DFT results

According to HSE06, Tm2GeAt2 (P-3m1) (remark: 4f levels left out) has a calculated E<sub>gap</sub> of 0.5 eV. According to r2SCAN, HgPt2Se3 (P-3m1) has a calculated E<sub>gap</sub> of 0.0 eV. At the HSE06 level, elpasolite Cs<sub>2</sub>NaErCl<sub>6</sub> (remark: 4f levels left out) shows a calculated E<sub>gap</sub> of 6.7 eV. At the r2SCAN level, orthorhombic TiNbPt<sub>2</sub> (Cmmm, no. 65) shows a calculated E<sub>gap</sub> of 0.0 eV. According to r2SCAN+U+rVV10, tetragonal Rb<sub>2</sub>MnI<sub>5</sub> (I4mm, no. 107) has a calculated E<sub>gap</sub> of 0.1 eV. At the GW (G0W0 from r2SCAN) level, Pt2In2O7 (Fd-3m) shows a calculated E<sub>gap</sub> of 3.6 eV. At the r2SCAN level, trigonal LaAl<sub>2</sub>Si<sub>2</sub> (P-3m1, no. 164) shows a calculated E<sub>gap</sub> of 0.0 eV. At the HSE06 level, trigonal ordered MgTe<sub>0.5</sub>S<sub>0.5</sub> (P3m1, no. 156) shows a calculated E<sub>gap</sub> of 2.4 eV. At the HSE06 level, Rb2CuAuBr6 (I4/mmm) shows a calculated E<sub>gap</sub> of 0.7 eV. At the HSE06 level, Ba2TeO5 (C2) shows a calculated E<sub>gap</sub> of 4.1 eV. At the r2SCAN level, Pd7InGa2 (I4/mmm) shows a calculated E<sub>gap</sub> of 0.0 eV. According to HSE06, BiF3 (Pnma) has a calculated E<sub>gap</sub> of 6.2 eV. At the r2SCAN+U level, orthorhombic SrMn<sub>2</sub>O<sub>4</sub> (Pbcm, no. 57) shows a calculated E<sub>gap</sub> of 2.6 eV. At the HSE06 level, triclinic C<sub>18</sub>H<sub>14</sub>N<sub>2</sub>O<sub>2</sub> (P-1, no. 2) shows a calculated E<sub>gap</sub> of 3.5 eV. According to HSE06, tetragonal SrRuPH (P4/nmm, no. 129) has a calculated E<sub>gap</sub> of 0.0 eV. At the HSE06 level, monoclinic Ag<sub>2</sub>Cu<sub>2</sub>TeO<sub>6</sub> (C2/m, no. 12) shows a calculated E<sub>gap</sub> of 2.3 eV.